Calculated properties

PH3 on Al-terminated NiAl(100) | optB88-vdW//rev-vdW-DF2 (remark: the same calculation in rev-vdW-DF2 missed its lab check) | surface binding energy of the adsorbate, Eb (negative if bound) -0.88 eV
Ge, interstitial B atom, q = -1 | PBEsol (partly with r²SCAN force constants) + T-matrix (remark: not checked against measurements; rough, as its electronic state depends on the k-points; the host's gap nearly or wholly closes in this functional; sensitive to a small gap between the defect's levels) | lowest resonant phonon-scattering frequency, sharp or broad, from the scattering phase shifts 1.5 THz
H-passivated Si(001)-(2×1) with rebonded SB step edges, reaction SiH3(g) + H* → SiH4(g) (abstraction by a radical) at a surface Si atom that is rebonded to a step, cell cross-section 4.73 nm² parallel to the surface | HSE06-D3(BJ)//r²SCAN+rVV10 (remark: not checked against measurements) | net reaction energy including product desorption, from separated reactants to separated products -0.54 eV | product-complex energy relative to the separated reactants (products adsorbed, not yet desorbed) -0.89 eV | energy of desorption of the gaseous product 0.35 eV
(-111)-oriented monoclinic HfO2 with a bare surface, band of the symmetric C-H stretch of CH3 bonded to Si (the lower in wavenumber of 2 such; one mode per cell) at the reacting site after the step SiMe3Cl → SiMe3* + Cl*, cell covering 1.3 square nanometres | rev-vdW-DF2 (remark: the product may have lower forms) | avg. bond length (stretching bonds) 1.109 Å
the reaction SiH2CH3* → SiHCH3* + H* on Si/Ti-terminated C54-TiSi2(131) (axes a < b < c) | optB88-vdW//rev-vdW-DF2 (remark: not checked against measurements) | reaction energy with each species adsorbed separately -0.05 eV
amorphous indium gallium zinc oxide with an atomic ratio of In:Ga:Zn = 1:4:1, O atom (bonded to 3 Ga and 1 Zn at 1.88 to 2.15 Å), defect-free, melt-quenched sample 8 | r²SCAN with semicore states (remark: such values missed their lab check; a learned potential made the glass) | oxygen-17 quadrupolar coupling C_Q -3.84 MHz
bixbyite In2O3 (space group No. 206), complex of the In vacancy and a Sn-on-In substitution, at In sites with 6 O neighbors (average 2.18 Å) and 6 O neighbors (average 2.19 Å), spin moment 1 μB in the -1 charge state and 0 μB in the -2 charge state, with the -2 charge state in a metastable structure | HISS (remark: one charge is never the lowest (negative U); such barriers missed their lab check, and real ones can be far lower) | classical barrier for electron capture at charge state -1 (configuration-coordinate diagram) 0.00 eV | electron capture barrier from Marcus theory (initial charge state -1) 0.01 eV
Ga diffusion along the (10-11)[1-210] symmetric tilt grain boundary in hcp Ru | GGA-PBEsol (remark: the same calculation in r2SCAN missed its lab check) | Q along [1-210] (formation + migration) 4.02 eV | Q along [10-1-2] (formation + migration) 4.72 eV | activation energy in the easiest direction minus the bulk value -0.91 eV | activation energy of the triple product sδD_gb minus that of bulk diffusion (easiest direction) -1.51 eV
4-atom Zn cluster on α-cristobalite SiO2(101) at 4.9 F nm⁻², most stable of the structures adsorbed flat | r²SCAN+rVV10 (remark: the flat form may be barely stable, or a saddle; the flat form isn't level) | minimum Zn-Zn interatomic distance in the cluster 2.66 Å | distance to the nearest surface F atom 3.27 Å | net Bader charge of the cluster 0.12 e | Σm_Hirshfeld over the cluster atoms (spin only) 0.0 Bohr magnetons | energy to detach the cluster from the support with its shape held frozen (positive if bound) 0.49 eV
bilayer of GaSe-type In2SSe (S-In-In-Se from the bottom) on InSe sliding from AbbA BaaB to AbbA CbbC stacking, stacking listed bottom to top, anions in uppercase, layers strained to a common in-plane lattice constant | LDA (remark: not checked against measurements) | lattice constant 3.913 Å | shift in the vacuum electrostatic potential step, Δ(V_above − V_below) 14.6 mV | half the magnitude of the change in 2D out-of-plane polarization on switching 0.065 pC/m | energy barrier for interlayer sliding away from AbbA CbbC stacking 25.14 meV per unit cell | sliding barrier per area (out of AbbA CbbC stacking) 1.896 meV/Å² | activation energy for interlayer sliding from AbbA BaaB stacking 18.43 meV per unit cell
clean (010) facet of β-Ga2O3, ligand transfer O* + NbCl5 → O-NbCl4* + Cl*, which hands Cl to a top Ga atom (originally bonded to 3 O), simulation cell with a 1.37 nm² cross-section parallel to the surface | RPBE//r²SCAN+rVV10 (remark: not checked against measurements; the surface is metastable, as it has a lower form) | reactant adsorption energy before reaction (negative means binding) -1.39 eV
CH2CH2I adsorbed on Mo(110) precovered with 5.3 Br per nm², 1.12 nm² cell | r²SCAN+rVV10//rev-vdW-DF2 (remark: the same calculation in rev-vdW-DF2 missed its lab check on clean surfaces; the layer rearranges into a higher form than its reference, and a lower one may exist; an adsorbed state may be short-lived) | reaction energy to form it from the gases CH4, HI and H2 1.15 eV | adsorption energy relative to that on the clean surface (positive = destabilized) 0.22 eV